Computed values

Q: What does PBEsol give for Sn2Hg2AgCu3S4Se4 (space group P1)?
A: The cell volume per atom is 23.1 Å³ per atom.

Task: estimate the r²SCAN result for the Zn2HgS3(110) surface (space group P2_1) (3.8 Å thick film).
Answer: IP 6.17 eV

Q: What does r²SCAN+rVV10 give for the GaBa4(101) surface (space group I4/m) (11.6 Å thick film)?
A: The WF is 2.37 eV.

Task: estimate the HSE06 result for the PtY2Te(11-20) surface (space group R-3m) (8.2 Å thick film) (remark: doubtful: it includes the strain energy of another functional's geometry).
Answer: surface energy γ 0.90 J m-2

Q: What does optB88-vdW give for Mn(P) in Cu2AgPS4 (space group Pmn2_1) (site fraction 1/4)?
A: The total spin magnetic moment of the cell is 2 Bohr magnetons and the largest atomic spin magnetic moment is 2.023 Bohr magnetons.

Task: estimate the r²SCAN+SOC result for Au(Cu) (next to 6 Al and 6 Cu) in Al3Cu4Ag (space group P3m1) (6.25% Au doping).
Answer: density of states within about 0.4 eV of the Fermi energy 0.277 states/eV per atom

Task: estimate the rev-vdW-DF2 result for neutral V(Nb) (site 3 of 5) in ordered NbAs0.375P0.625 (space group Cmm2) (32-atom cell, chemical potentials of the pure elements) (remark: doubtful: it includes the strain energy of another functional's geometry).
Answer: defect formation enthalpy ΔH_f 4.54 eV

Q: What does PBEsol give for the Ca6O5F(010) surface (space group C2/m) (15.2 Å thick film)?
A: The calculated energy gap is 0.00 eV.

Task: estimate the HSE06 result for a neutral F vacancy (site 2 of 2) in PdO2F2 (space group P-1) (30-atom cell, from the pure elements) (remark: doubtful: it includes the strain energy of another functional's geometry).
Answer: defect formation enthalpy ΔH_f 2.32 eV

Q: What does r²SCAN+rVV10 give for Ni2LaSbC (space group Cmcm)?
A: The formation energy per atom is -0.40 eV atom⁻¹.

Q: What does r²SCAN give for Ni2CoW3Ti6 (space group Cmmm)?
A: The calculated energy gap is 0.00 eV.

Task: estimate the r²SCAN+SOC result for Al4Pt7Sn (space group Cm) (middle dopant–dopant configuration).
Answer: density of states within about 0.4 eV of the Fermi energy 0.311 states/eV per atom

Q: What does HSE06 give for Os(Ru) in Sn2Ru (space group I4/mcm) (site fraction 1/8) (remark: doubtful: it includes the strain energy of another functional's geometry)?
A: The substitution energy is 0.98 eV.

Q: What does HSE06 give for scandium vanadate (space group Cmcm)?
A: The absorption edge at α = 10 μm⁻¹ is 5.352 eV, the reflectance at 589 nm is 11.29 %, the refractive index n (λ = 589 nm) is 2.012, the extinction coefficient k at 589 nm is 0.000, the refractive index n (λ = 193 nm) is 2.159 and the extinction coefficient k at 193 nm is 1.142.

Q: What does r²SCAN give for the SnPb4Te5(100) surface (space group I4/mmm) (9.1 Å thick film)?
A: The surface energy γ is 0.26 J m-2.

Task: estimate the PBEsol result for Sc4SiGe3O14 (space group R-3m).
Answer: cell volume per atom 9.8 Å³ per atom